| formula | space group | functional | mean imaginary dielectric constant ε₂ due to interband transitions at wavelengths of 800 to 2500 nm |
|---|---|---|---|
| Pd5Cu2Ga | Pbam | DFT (r2SCAN) | 52 |
| Sn₃Pd₂Ba₃ | Cmcm, #63 | DFT (r2SCAN) | 21 |
| RhGe₄ | P3₁21, #152 | DFT (r2SCAN) | 30 |
| Sn₂Cd₂BaNa₂ | R-3m, #166 | DFT (r2SCAN) | 12 |
| Ca2PtAs2 | C2/m | DFT (r2SCAN) | 12 |
| In₃Pd₄Zr₂ | P-3m1, #164 | DFT (r2SCAN) | 31 |
| ScAuP2 | P4/nmm | DFT (r2SCAN) | 21 |
| Al₂Ir₃Ti | P4/mmm, #123 | DFT (r2SCAN) | 14 |